Simulation summary

At the PBEsol+U level, MgZnSn2O6 [No. 146] (remark: doubtful: it includes the strain energy of another functional's geometry) shows a ΔH_mix relative to ZnSnO3 (R32) and MgSnO3 (R32) of -3.412 meV per atom.